Computed values

At the r2SCAN+rVV10 shifted to the HSE06 gap level, Rb2Sc2NpS6 (C2/m, monoclinic) shows a lowest photon energy with direct absorption coefficient α_dir ≥ 1 μm⁻¹ of 3.18 eV, a calculated excess of the optical onset over the energy gap of 0.26 eV, a lowest photon energy with direct absorption coefficient α_dir ≥ 10 μm⁻¹ of 3.78 eV, an absorption coefficient at 589 nm from direct transitions of 0.00 per μm and a theoretical maximum power conversion efficiency of a 0.5 μm thick solar cell from direct absorption of 2.5 %.
At the r2SCAN shifted to the HSE06 gap level, LaTiVO6 (P3, trigonal) shows a lowest photon energy with direct absorption coefficient α_dir ≥ 1 μm⁻¹ of 4.20 eV, a calculated excess of the optical onset over the energy gap of 0.07 eV, a lowest photon energy with direct absorption coefficient α_dir ≥ 10 μm⁻¹ of 4.27 eV, an absorption coefficient at 589 nm from direct transitions of 0.00 per μm and a theoretical maximum power conversion efficiency of a 0.5 μm thick solar cell from direct absorption of 0.0 %.
At the r2SCAN shifted to the HSE06 gap level, NH4LiBeF4 (Pna2_1, orthorhombic) shows a lowest photon energy with direct absorption coefficient α_dir ≥ 1 μm⁻¹ of 9.50 eV, a calculated excess of the optical onset over the energy gap of 0.40 eV, a lowest photon energy with direct absorption coefficient α_dir ≥ 10 μm⁻¹ of 10.03 eV, an absorption coefficient at 589 nm from direct transitions of 0.00 per μm and a theoretical maximum power conversion efficiency of a 0.5 μm thick solar cell from direct absorption of 0.0 %.
According to r2SCAN shifted to the HSE06 gap, LiPdInF6 (P4_2nm, tetragonal) has a lowest photon energy with direct absorption coefficient α_dir ≥ 1 μm⁻¹ of 4.23 eV, a calculated excess of the optical onset over the energy gap of 0.04 eV, a lowest photon energy with direct absorption coefficient α_dir ≥ 10 μm⁻¹ of 4.35 eV, an absorption coefficient at 589 nm from direct transitions of 0.00 per μm and a theoretical maximum power conversion efficiency of a 0.5 μm thick solar cell from direct absorption of 0.0 %.
According to r2SCAN shifted to the HSE06 gap, SrLaGaO4 (Cmcm, orthorhombic) has a lowest photon energy with direct absorption coefficient α_dir ≥ 1 μm⁻¹ of 5.47 eV, a calculated excess of the optical onset over the energy gap of 0.64 eV, a lowest photon energy with direct absorption coefficient α_dir ≥ 10 μm⁻¹ of 6.15 eV, an absorption coefficient at 589 nm from direct transitions of 0.00 per μm and a theoretical maximum power conversion efficiency of a 0.5 μm thick solar cell from direct absorption of 0.0 %.
According to r2SCAN+rVV10 shifted to the HSE06 gap, C12H8CuN5S2 (P-1, triclinic) has a lowest photon energy with direct absorption coefficient α_dir ≥ 1 μm⁻¹ of 3.35 eV, a calculated excess of the optical onset over the energy gap of 0.11 eV, a lowest photon energy with direct absorption coefficient α_dir ≥ 10 μm⁻¹ of 4.17 eV, an absorption coefficient at 589 nm from direct transitions of 0.00 per μm and a theoretical maximum power conversion efficiency of a 0.5 μm thick solar cell from direct absorption of 2.0 %.
At the r2SCAN shifted to the HSE06 gap level, BaSm2PtO5 (P4/mbm, tetragonal) (remark: 4f levels left out) shows a lowest photon energy with direct absorption coefficient α_dir ≥ 1 μm⁻¹ of 4.01 eV, a calculated excess of the optical onset over the energy gap of 0.12 eV, a lowest photon energy with direct absorption coefficient α_dir ≥ 10 μm⁻¹ of 4.33 eV, an absorption coefficient at 589 nm from direct transitions of 0.00 per μm and a theoretical maximum power conversion efficiency of a 0.5 μm thick solar cell from direct absorption of 0.0 %.
At the r2SCAN+rVV10 shifted to the HSE06 gap level, SrZnCl4 (I4_1/a, tetragonal) shows a lowest photon energy with direct absorption coefficient α_dir ≥ 1 μm⁻¹ of 6.09 eV, a calculated excess of the optical onset over the energy gap of 0.03 eV, a lowest photon energy with direct absorption coefficient α_dir ≥ 10 μm⁻¹ of 6.58 eV, an absorption coefficient at 589 nm from direct transitions of 0.00 per μm and a theoretical maximum power conversion efficiency of a 0.5 μm thick solar cell from direct absorption of 0.0 %.
According to r2SCAN+rVV10 shifted to the HSE06 gap, AlSBr (Pca2_1, orthorhombic) has a lowest photon energy with direct absorption coefficient α_dir ≥ 1 μm⁻¹ of 5.06 eV, a calculated excess of the optical onset over the energy gap of 0.11 eV, a lowest photon energy with direct absorption coefficient α_dir ≥ 10 μm⁻¹ of 5.29 eV, an absorption coefficient at 589 nm from direct transitions of 0.00 per μm and a theoretical maximum power conversion efficiency of a 0.5 μm thick solar cell from direct absorption of 0.0 %.
According to r2SCAN+U shifted to the HSE06 gap, MgFeAlCr3O8 (P1, triclinic) has a lowest photon energy with direct absorption coefficient α_dir ≥ 1 μm⁻¹ of 3.30 eV, a calculated excess of the optical onset over the energy gap of 0.05 eV, a lowest photon energy with direct absorption coefficient α_dir ≥ 10 μm⁻¹ of 4.61 eV, an absorption coefficient at 589 nm from direct transitions of 0.00 per μm and a theoretical maximum power conversion efficiency of a 0.5 μm thick solar cell from direct absorption of 2.2 %.
At the r2SCAN+rVV10 shifted to the HSE06 gap level, C11H12N2O3S (P-1, triclinic) shows a lowest photon energy with direct absorption coefficient α_dir ≥ 1 μm⁻¹ of 3.75 eV, a calculated excess of the optical onset over the energy gap of 0.09 eV, a lowest photon energy with direct absorption coefficient α_dir ≥ 10 μm⁻¹ of 4.25 eV, an absorption coefficient at 589 nm from direct transitions of 0.00 per μm and a theoretical maximum power conversion efficiency of a 0.5 μm thick solar cell from direct absorption of 0.3 %.
According to r2SCAN+rVV10 shifted to the HSE06 gap, C6H6Br3N (P2_1/m, monoclinic) has a lowest photon energy with direct absorption coefficient α_dir ≥ 1 μm⁻¹ of 4.88 eV, a calculated excess of the optical onset over the energy gap of 0.37 eV, a lowest photon energy with direct absorption coefficient α_dir ≥ 10 μm⁻¹ of 5.00 eV, an absorption coefficient at 589 nm from direct transitions of 0.00 per μm and a theoretical maximum power conversion efficiency of a 0.5 μm thick solar cell from direct absorption of 0.0 %.
According to r2SCAN+rVV10 shifted to the HSE06 gap, NaBaPuCl6 (P-31c, trigonal) has a lowest photon energy with direct absorption coefficient α_dir ≥ 1 μm⁻¹ of 5.99 eV, a calculated excess of the optical onset over the energy gap of 2.28 eV, a lowest photon energy with direct absorption coefficient α_dir ≥ 10 μm⁻¹ of 6.26 eV, an absorption coefficient at 589 nm from direct transitions of 0.00 per μm and a theoretical maximum power conversion efficiency of a 0.5 μm thick solar cell from direct absorption of 0.0 %.
At the r2SCAN shifted to the HSE06 gap level, SbP2O7 (Pna21) shows a lowest photon energy with direct absorption coefficient α_dir ≥ 1 μm⁻¹ of 4.19 eV, a calculated excess of the optical onset over the energy gap of 0.21 eV, a lowest photon energy with direct absorption coefficient α_dir ≥ 10 μm⁻¹ of 6.10 eV, an absorption coefficient at 589 nm from direct transitions of 0.00 per μm and a theoretical maximum power conversion efficiency of a 0.5 μm thick solar cell from direct absorption of 0.0 %.
At the r2SCAN+rVV10 shifted to the HSE06 gap level, K3Tl5Br8 (R-3m, rhombohedral) shows a lowest photon energy with direct absorption coefficient α_dir ≥ 1 μm⁻¹ of 3.28 eV, a calculated excess of the optical onset over the energy gap of 0.05 eV, a lowest photon energy with direct absorption coefficient α_dir ≥ 10 μm⁻¹ of 4.26 eV, an absorption coefficient at 589 nm from direct transitions of 0.00 per μm and a theoretical maximum power conversion efficiency of a 0.5 μm thick solar cell from direct absorption of 2.2 %.
At the r2SCAN+U shifted to the HSE06 gap level, RaLa2Cr2TiO9 (Cmmm, orthorhombic) shows a lowest photon energy with direct absorption coefficient α_dir ≥ 1 μm⁻¹ of 3.49 eV, a calculated excess of the optical onset over the energy gap of 0.04 eV, a lowest photon energy with direct absorption coefficient α_dir ≥ 10 μm⁻¹ of 3.95 eV, an absorption coefficient at 589 nm from direct transitions of 0.00 per μm and a theoretical maximum power conversion efficiency of a 0.5 μm thick solar cell from direct absorption of 1.3 %.